Calculated properties

compound, space group, case, method, remark, result
monoclinic Sn₂Ta₂O₇, "C2/m, No. 12", "+3% biaxial strain in (001), no Poisson relaxation", PET-OMat-S (machine-learned potential), -, "energy relative to the unstrained cell 14.59 meV/atom; mean in-plane stress, positive in tension 4.970 GPa"
SrCaCu4O4, I-4m2, +4.5% shear strain between [100] and [001], PET-OMAD-S (machine-learned potential), -, energy relative to the unstrained cell 1.606 meV/atom; shear stress 1.106 GPa
NaCaLuH6, P-6, -0.8% biaxial strain in the (11-20) plane, BEEF-vdW, -, "energy relative to the unstrained cell 0.648 meV/atom; mean in-plane stress, positive in tension -0.952 GPa"
tetragonal GaAl₄As₅, "I4̄m2, No. 119", "uniaxially strained by +2% along [110], zero transverse strain", GFN1-xTB (tight binding), -, "energy relative to the unstrained cell 2.404 meV/atom; uniaxial stress, positive in tension 1.731 GPa"
rhombohedral Ag₃GeF₇, "R3m, No. 160", "uniaxially strained by +3% along [112̄0], zero transverse strain", SevenNet-l3i5 (machine-learned potential), -, "energy relative to the unstrained cell 2.176 meV/atom; uniaxial stress, positive in tension 1.500 GPa"
tetragonal SrZnF₄, "I4₁/a, No. 88", "+1.5% biaxial strain in (100), no Poisson relaxation", CHGNet 0.3.0 (machine-learned potential), -, "energy relative to the unstrained cell 2.217 meV/atom; mean in-plane stress, positive in tension 1.550 GPa"
hexagonal ZrRuSi, "P6̄2m, No. 189", under uniaxial strain of +4.5% in the [112̄0] direction, MACE-MPA-0 (machine-learned potential), -, "energy relative to the unstrained cell 20.20 meV/atom; uniaxial stress, positive in tension 8.840 GPa"
triclinic BaSbH, "P1, No. 1", "(010) biaxial strain, ε = +1.5%", SevenNet-0 (machine-learned potential), -, "energy relative to the unstrained cell 1.471 meV/atom; mean in-plane stress, positive in tension 0.530 GPa"
rhombohedral SnBiSe₃, "R3̄, No. 148", "(0001) biaxial strain, ε = -0.8%", rev-vdW-DF2, -, "energy relative to the unstrained cell 0.897 meV/atom; mean in-plane stress, positive in tension -0.592 GPa"
monoclinic MnNi₁₀, "C2/m, No. 12", under uniaxial strain of +2.4% in the [010] direction, MEAM (force field), -, "energy relative to the unstrained cell 2.863 meV/atom; uniaxial stress, positive in tension 3.531 GPa"
rhombohedral Pb₆CdSTe₆, "R3m, No. 160", "(0001) biaxial strain, ε = -1%", GFN1-xTB (tight binding), -, "energy relative to the unstrained cell 1.068 meV/atom; mean in-plane stress, positive in tension -0.658 GPa"
monoclinic SbSe₂, "C2/m, No. 12", "(001) biaxial strain, ε = +1%", PET-OMat-S+D3(BJ) (machine-learned potential), -, "energy relative to the unstrained cell 0.915 meV/atom; mean in-plane stress, positive in tension 0.506 GPa"
monoclinic Fe₃Co₂Ni₇, "C2, No. 5", "(001) biaxial strain, ε = +1%", MEAM (force field), -, "energy relative to the unstrained cell 2.535 meV/atom; mean in-plane stress, positive in tension 3.518 GPa"
hexagonal WAu₅, "P6̄2m, No. 189", "+2.4% biaxial strain in (0001), no Poisson relaxation", PET-OMAD-S (machine-learned potential), -, "energy relative to the unstrained cell 24.43 meV/atom; mean in-plane stress, positive in tension 9.071 GPa"
tetragonal MgAu₅Ag₂, "I4/mmm, No. 139", "(100) biaxial strain, ε = -0.75%", PET-OMAD-S (machine-learned potential), -, "energy relative to the unstrained cell 0.805 meV/atom; mean in-plane stress, positive in tension -1.041 GPa"
trigonal Sr₂MgH₆, "P3̄m1, No. 164", under uniaxial strain of +1% in the [112̄0] direction, PET-MAD-S 1.6+D3(BJ) (machine-learned potential), -, "energy relative to the unstrained cell 0.324 meV/atom; uniaxial stress, positive in tension 0.876 GPa"
tetragonal RhCo₆Pt, "P4/mmm, No. 123", "(100) biaxial strain, ε = -3%", DFT (PBEsol), doubtful, energy relative to the unstrained cell 20.78 meV/atom
A15 V3Pt, Pm-3n, -3% uniaxial strain along [111], MEAM (force field), -, "energy relative to the unstrained cell 4.952 meV/atom; uniaxial stress, positive in tension -3.853 GPa"
stannite Cu₂CdSnTe₄, -, "uniaxially strained by +3% along [110], zero transverse strain", vdW-DF2, -, "energy relative to the unstrained cell 5.037 meV/atom; uniaxial stress, positive in tension 1.556 GPa"
monoclinic CoNiGeSi, "Pm, No. 6", "+1% biaxial strain in (001), no Poisson relaxation", MACE-MPA-0 (machine-learned potential), -, "energy relative to the unstrained cell 2.860 meV/atom; mean in-plane stress, positive in tension 3.547 GPa"
cubic KVCl₆, "F4̄3m, No. 216", under uniaxial strain of -2% in the [111] direction, SevenNet-0 (machine-learned potential), -, "energy relative to the unstrained cell 0.339 meV/atom; uniaxial stress, positive in tension -0.173 GPa"
tetragonal BaSr₃Zr₄O₁₂, "P4̄2m, No. 111", "(001) biaxial strain, ε = +1%", PET-OMAD-S (machine-learned potential), -, "energy relative to the unstrained cell 2.343 meV/atom; mean in-plane stress, positive in tension 2.670 GPa"
orthorhombic MgGa₂SnN₄, "Pmm2, No. 25", under uniaxial strain of -3.6% in the [010] direction, r2SCAN meta-GGA, -, "energy relative to the unstrained cell 12.12 meV/atom; uniaxial stress, positive in tension -8.520 GPa"
monoclinic BaCa₅O₆, "C2/m, No. 12", "(001) biaxial strain, ε = -1.5%", r2SCAN meta-GGA, -, "energy relative to the unstrained cell 4.993 meV/atom; mean in-plane stress, positive in tension -3.335 GPa"
AlB2-type CrB₂, "P6/mmm, No. 191", "(0001) biaxial strain, ε = +1.5%", r2SCAN meta-GGA, doubtful, "energy relative to the unstrained cell 7.173 meV/atom; mean in-plane stress, positive in tension 9.841 GPa"
orthorhombic Ga₂Al₃N₅, "Imm2, No. 44", under +4.5% shear between [001] and [100], CHGNet 0.3.0 (machine-learned potential), -, energy relative to the unstrained cell 7.140 meV/atom; shear stress 4.562 GPa
tetragonal CdHg₃Te₄, "I4̄2m, No. 121", "(100) biaxial strain, ε = +2%", r2SCAN meta-GGA, -, "energy relative to the unstrained cell 3.028 meV/atom; mean in-plane stress, positive in tension 0.693 GPa"
Ir3Co4, R3m, +1% uniaxial strain along [1-100], PET-OMat-S (machine-learned potential), -, "energy relative to the unstrained cell 1.538 meV/atom; uniaxial stress, positive in tension 3.764 GPa"
CoNiP, P4/nmm, +1.5% biaxial strain in the (100) plane, r2SCAN meta-GGA, -, "energy relative to the unstrained cell 5.167 meV/atom; mean in-plane stress, positive in tension 5.266 GPa"
orthorhombic Bi₂WO₆, "Aea2, No. 41", "+2% biaxial strain in (100), no Poisson relaxation", MACE-MPA-0 (machine-learned potential), -, "energy relative to the unstrained cell 4.659 meV/atom; mean in-plane stress, positive in tension 2.378 GPa"
monoclinic In₂Cu₂Hf₂Se₅S, "Pm, No. 6", under uniaxial strain of +3% in the [100] direction, MACE-MPA-0 (machine-learned potential), -, "energy relative to the unstrained cell 1.803 meV/atom; uniaxial stress, positive in tension 0.769 GPa"
rhombohedral Ta₂W₃Mo₂, "R3̄m, No. 166", "(0001) biaxial strain, ε = +2%", PET-MAD-S 1.6 (machine-learned potential), -, "energy relative to the unstrained cell 14.44 meV/atom; mean in-plane stress, positive in tension 6.982 GPa"